First-principles data

According to revPBE, a neutral Co-on-Si antisite in fluorite-type cobalt disilicide (supercell size: 24 atoms, chemical potential limit: Si-rich) (remark: doubtful: it includes the strain energy of another functional's geometry) has an E_form of 2.07 eV.